Simulation summary

Q: What does LAK on r2SCAN geometries give for an O atom (bonded to 2 In and 2 Ga; 3.56 Å from the defect) at an O vacancy holding one H (charge -1; as H on metal; the missing O was bonded to 3 In and 1 Ga; nearest metals Ga at 1.7 Å, In at 2.0 Å, In at 2.4 Å, In at 2.7 Å and In at 2.9 Å) in a-InGaO (In:Ga = 1:1) (remark: such values missed their lab check; a learned potential made the glass; the structure isn't a minimum in HSE06; it may ionize in a larger cell; metals trap two of the electrons, and in HSE06 such forms are almost never as stable as charge +1; the sign means little, as η is near 1)?
A: The ¹⁷O NMR quadrupolar coupling parameter C_Q is 1.86 MHz.

Q: What does HSE06 on r2SCAN geometries give for an O atom (bonded to 1 In and 2 Ga; 2.94 Å from the defect) at interstitial H (charge +1; as a hydroxyl; nearest metals In at 2.5 Å, Ga at 2.6 Å, In at 2.6 Å, Ga at 2.8 Å and In at 2.8 Å) in a-InGaO (In:Ga = 2:1) (remark: such values missed their lab check; a learned potential made the glass)?
A: The ¹⁷O NMR quadrupolar coupling parameter C_Q is 6.68 MHz.

Q: What does LAK on r2SCAN geometries give for an O atom (bonded to 1 In and 3 Zn at 1.95 to 2.14 Å) in amorphous In-Zn oxide (In:Zn = 1:1) (defect-free, quenched sample 6) (remark: such values missed their lab check; a learned potential made the glass)?
A: The ¹⁷O NMR quadrupolar coupling parameter C_Q is 1.44 MHz.

Task: estimate the r²SCAN result for an O atom (bonded to 2 In and 2 Zn; 2.79 Å from the defect) at an O vacancy with one H 3.7 Å away (charge +1; as H on metal; the missing O was bonded to 3 In and 2 Zn; the metals nearest to the vacant site are Zn at 2.2 Å, In at 2.2 Å, In at 2.3 Å, In at 2.5 Å and Zn at 2.5 Å) in a-InGaZnO (In:Ga:Zn = 2:1:3) (remark: such values missed their lab check; a learned potential made the glass).
Answer: ¹⁷O NMR quadrupolar coupling parameter C_Q -3.27 MHz and asymmetry parameter of the nuclear quadrupole interaction 0.84

Task: estimate the r²SCAN result for an O atom (neighbours Ga at 1.98 Å (which has 4 O), In at 2.10 Å (5 O), Zn at 2.11 Å (4 O); 2.47 Å from the defect) at an O vacancy holding one H (charge +1; as H on metal; the missing O was bonded to 1 In, 1 Ga and 1 Zn; nearest metals Ga at 1.8 Å, Zn at 2.0 Å, In at 2.2 Å, In at 3.3 Å and In at 3.7 Å) in a-InGaZnO (In:Ga:Zn = 10:1:1) (remark: such values missed their lab check; a learned potential made the glass; the structure isn't a minimum in HSE06).
Answer: ¹⁷O NMR quadrupolar coupling parameter C_Q -3.99 MHz and asymmetry parameter of the nuclear quadrupole interaction 0.71

Task: estimate the LAK on r2SCAN geometries result for an O atom (bonded to 3 In and 1 Zn at 2.07 to 2.21 Å) in a-InZnO (In:Zn = 2:1) (defect-free, quenched sample 6) (remark: such values missed their lab check; a learned potential made the glass).
Answer: ¹⁷O NMR quadrupolar coupling parameter C_Q -2.57 MHz

Task: estimate the HSE06 on r2SCAN geometries result for an O atom (bonded to 1 Ga and 3 Zn; to 3 Zn without the defect; 3.10 Å from the defect) at an O vacancy holding two H (charge +2; as one H on metal and a hydroxyl; the missing O was bonded to 2 Ga and 1 Zn; nearest metals Zn at 1.7 Å, Ga at 1.8 Å, Ga at 3.0 Å, Ga at 3.1 Å and Ga at 3.6 Å) in a-GaZnO (Ga:Zn = 1:1) (remark: such values missed their lab check; a learned potential made the glass; includes a lasting rearrangement of the glass).
Answer: ¹⁷O NMR quadrupolar coupling parameter C_Q -2.60 MHz

Task: estimate the LAK on r2SCAN geometries result for an O atom (bonded to 2 Ga; 3.14 Å from the defect) at interstitial H (charge -1; as a hydroxyl; nearest metals Ga at 2.4 Å, In at 2.7 Å, Ga at 2.8 Å, Ga at 3.1 Å and Ga at 3.2 Å) in amorphous In-Ga oxide (In:Ga = 1:2) (remark: such values missed their lab check; a learned potential made the glass; metals trap two of the electrons, and in HSE06 such forms are almost never as stable as charge +1; includes a lasting rearrangement of the glass).
Answer: ¹⁷O NMR quadrupolar coupling parameter C_Q -5.13 MHz

Task: estimate the LAK on r2SCAN geometries result for an O atom (bonded to 2 Ga and 2 Zn at 1.87 to 2.23 Å) in a-InGaZnO (In:Ga:Zn = 1:4:1) (defect-free, quenched sample 6) (remark: such values missed their lab check; a learned potential made the glass).
Answer: ¹⁷O NMR quadrupolar coupling parameter C_Q 3.86 MHz

Task: estimate the LAK on r2SCAN geometries result for an O atom (bonded to 4 Zn at 1.92 to 2.01 Å) in a-InGaZnO (In:Ga:Zn = 1:3:6) (defect-free, quenched sample 5) (remark: such values missed their lab check; a learned potential made the glass).
Answer: ¹⁷O NMR quadrupolar coupling parameter C_Q 1.12 MHz

Task: estimate the HSE06 on r2SCAN geometries result for an O atom (bonded to 2 In, 1 Ga and 1 Zn; 3.99 Å from the defect) at interstitial H (charge -1; as H on metal; nearest metals In at 1.8 Å, Ga at 1.9 Å, Ga at 2.7 Å, Ga at 3.2 Å and In at 3.2 Å) in a-InGaZnO (In:Ga:Zn = 2:1:1) (remark: such values missed their lab check; a learned potential made the glass; the structure isn't a minimum in HSE06; usually not the lowest form at this charge; includes a lasting rearrangement of the glass).
Answer: ¹⁷O NMR quadrupolar coupling parameter C_Q 2.99 MHz

Task: estimate the HSE06 on r2SCAN geometries result for an O atom (bonded to 1 In and 2 Ga; 3.20 Å from the defect) at an O vacancy (charge 0; the missing O was bonded to 1 In and 2 Ga; nearest metals Ga at 1.4 Å, Ga at 1.5 Å, In at 3.3 Å, In at 3.4 Å and Ga at 3.5 Å) in a-InGaZnO (In:Ga:Zn = 1:2:1) (remark: such values missed their lab check; a learned potential made the glass; includes a lasting rearrangement of the glass).
Answer: ¹⁷O NMR quadrupolar coupling parameter C_Q 5.37 MHz